Calculations on the GeH/antimonene vdW heterojunction with r2SCAN+rVV10 with HSE06 band edges (remark: this method failed a lab check: barrier for holes) yield a VBM of antimonene relative to GeH of 0.246 eV.
With r2SCAN+rVV10, we obtain for Al3Sc(111) on VSi2(0001) (C40 structure) a W_sep of 2.83 J/m^2, an interfacial work of adhesion (bounded above by 2γ of the metal) of 2.83 J/m^2, an angle of contact of 27 degrees and an interfacial spacing d of 2.14 Å.
Calculations on P63/mmc Cr2AlC(0001) deposited on Ibam Ba2ZnSb2(010) with r2SCAN+rVV10 (remark: this method failed a lab check: work of separation) yield a W_sep of 1.80 J/m^2.
Calculations on a P63/m Nb3Se4(10-10)/P41212 SiO2(100) Schottky contact with r2SCAN+rVV10 with HSE06 band edges (remark: this method failed a lab check: a barrier's change between two metals on one substrate) yield a φ_Bn of 3.04 eV and a φ_Bp of 4.51 eV.
With dielectric-dependent PBE0, we obtain for amorphous Ta0.8Si0.2O2.06N0.23 on Si3Ge (remark: a learned potential made the glass; this method failed its lab check) a calculated electronic band gap of the insulating layer of 5.192 eV.
With r²SCAN, we obtain for a crystalline Mo3ZrC4/a-Al2O3 gate stack (remark: a learned potential made the glass) an electrode work function (WF) after interface cleavage of 3.690 eV and a work of separation W_sep without relaxation of 1.206 J/m^2.
With r²SCAN, we obtain for the YPt3/Si(001) interface an interfacial energy per unit area (γ_int) of -0.78 J/m^2.
With r2SCAN+rVV10 with HSE06 band edges, we obtain for a P6/mmm LaCu2(10-11)/R-3m KLaTe2(0001) Schottky contact (remark: this method failed a lab check: a barrier's change between two metals on one substrate) a φ_Bn of 0.10 eV and a φ_Bp of 1.86 eV.
With r2SCAN+rVV10, we obtain for P42/mbc PdSe(001) on F-43m InP(100) a W_sep of 1.31 J/m^2, a closest atomic contact across the interface of 2.25 Å and an interface dipole (ID) of 0.78 eV.
With r2SCAN+rVV10, we obtain for Fddd RuGa2(111) on I-42m Cu2CdSiTe4(103) a W_sep of 1.24 J/m^2, a closest atomic contact across the interface of 2.33 Å and an interface dipole (ID) of -0.02 eV.
With r2SCAN+rVV10 with HSE06 band edges, we obtain for Fm-3m Ba2MgWO6(110)/F-43m BeTe(110) a VBM of Ba2MgWO6 relative to BeTe of -3.43 eV and a CBM of Ba2MgWO6 relative to BeTe of -1.52 eV.
With r2SCAN+rVV10, we obtain for Pnma PtSi(011) on I4/mcm TlInSe2(110) (remark: this method failed a lab check: work of separation) a W_sep of 0.64 J/m^2.